Rh (Fm-3m), free-standing 0.76 nm thick (100) film, 4 atomic layers, with 6.9 Cl atoms/nm² adsorbed in an ordered layer on the top face, 300 K, current along [001] | r²SCAN (remark: not checked against measurements) | G_ball/W: 15.0 G₀/nm | specific ballistic conductance Gb/A: 1.53 ×10¹⁵ S/m² | area-normalized ballistic conductance relative to bulk: 0.642 | CRTA conductivity divided by the bulk value at identical τ: 0.374
Cu (Fm-3m), freestanding (100) thin film (t = 5.01 nm), 28 atomic layers, 300 K, current along [011] | PBEsol on rescaled r²SCAN geometries (remark: not checked against measurements) | ballistic conductance per unit width for a Fermi level shift of -0.2 eV: 73.3 G₀/nm | ballistic conductance per unit width for a Fermi level shift of -0.1 eV: 74.1 G₀/nm | ballistic conductance per unit width for a Fermi level shift of +0.1 eV: 76.6 G₀/nm | ballistic conductance per unit width for a Fermi level shift of +0.2 eV: 76.8 G₀/nm
RuAl (Pm-3m), freestanding (110) thin film (t = 0.84 nm), 4 atomic layers, 300 K, current along [001] | RPBE on rescaled r²SCAN geometries (remark: not checked against measurements; functionals differ widely on its moments) | G_ball/W: 11.8 G₀/nm | specific ballistic conductance Gb/A: 1.07 ×10¹⁵ S/m² | area-normalized ballistic conductance relative to bulk: 0.866 | CRTA conductivity divided by the bulk value at identical τ: 0.684
MoP (P-6m2), free-standing 1.78 nm thick (11-20) film, 11 atomic layers, 300 K, current along [0001] | r²SCAN (remark: not checked against measurements; magnetic here, unlike the bulk, perhaps spuriously; functionals differ widely on its moments) | G_ball/W: 11.3 G₀/nm | specific ballistic conductance Gb/A: 0.493 ×10¹⁵ S/m² | area-normalized ballistic conductance relative to bulk: 0.672 | CRTA conductivity divided by the bulk value at identical τ: 0.412 | percentage of ballistic conductance carried by majority-spin electrons: 57 %